When the aqueous reaction H2O2 + Si(OH)3(Si(GeH3)2(SiH3)) → H2O + Si(OH)3(OSi(GeH3)2(SiH3)) (undissociated molecules at 1 mol/L in pure water, no explicit solvent) is calculated with DLPNO-CCSD(T)/CBS//B3LYP-D4 plus ωB97M-V/SMD solvation (remark: checked against only a few measurements), the reaction free energy at 25 °C is -522.4 kJ/mol.

We ran ωB97M-V/SMD//B3LYP-D4 on the Si(OH)₂(CH₃)(OSiH₃) + H₃PO₄ reaction leading to CH₄ + Si(OH)₂(OSiH₃)(OP(O)(OH)₂) in an aqueous medium (undissociated molecules at 1 mol/L in pure water, no explicit solvent) (remark: checked against only a few measurements) and found that its reaction free energy at 25 °C is -91.3 kJ/mol and its reaction energy (electronic, no ZPE or thermal corrections) is -102.4 kJ/mol.

When the aqueous reaction Si(CH3)3(OSi(OH)3) + H3PO4 → Si(OH)(CH3)3 + Si(OH)3(OP(O)(OH)2) (undissociated molecules at 1 mol/L in pure water, no explicit solvent) is calculated with r2SCAN-D4/SMD//B3LYP-D4 (remark: checked against only a few measurements), the reaction free energy at 25 °C is 12.9 kJ/mol.

We ran DLPNO-CCSD(T)/CBS//B3LYP-D4 plus ωB97M-V/SMD solvation on the H₂O₂ + Ge(OH)₃(NHGeH₃) reaction yielding Ge(OH)₃(OOH) + GeH₃(NH₂) in water (undissociated molecules at 1 mol/L in pure water, no explicit solvent) (remark: checked against only a few measurements) and found that its reaction free energy at 25 °C is 6.8 kJ/mol.

When the aqueous reaction Si(NH2)3(NHSi(OH)3) + H3PO4 → Si(NH2)4 + Si(OH)3(OP(O)(OH)2) (undissociated molecules at 1 mol/L in pure water, no explicit solvent) is calculated with PBE0-D3(BJ)/SMD//B3LYP-D4 (remark: checked against only a few measurements), the reaction free energy at 25 °C is -18.2 kJ/mol.

We ran DLPNO-CCSD(T)/CBS//B3LYP-D4 plus ωB97M-V/SMD solvation on the S(O)₂(OH)(OOH) + SiH(OH)(GeH₃)₂ reaction yielding H₂SO₄ + SiH(OH)(GeH₃)(OGeH₃) in water (undissociated molecules at 1 mol/L in pure water, no explicit solvent) (remark: checked against only a few measurements) and found that its reaction free energy at 25 °C is -481.6 kJ/mol.

We ran DLPNO-CCSD(T)/CBS//B3LYP-D4 plus ωB97M-V/SMD solvation on the reaction H₂O + Ga(OH)₂(NHGaCl₂(H₂O))(H₂O) → Ga(OH)₂(NH₂)(H₂O) + GaCl₂(OH)(H₂O) in water (undissociated molecules at 1 mol/L in pure water, no explicit solvent) (remark: checked against only a few measurements) and found that its reaction free energy at 25 °C is -3.7 kJ/mol.

We ran ωB97M-V/C-PCM//B3LYP-D4 on the Si(CH₃)₃(NHSiH₃) + H₂O₂ reaction yielding Si(CH₃)₃(OOH) + SiH₃(NH₂) in water (undissociated molecules at 1 mol/L in pure water, no explicit solvent) (remark: checked against only a few measurements) and found that its reaction free energy at 25 °C is -30.5 kJ/mol.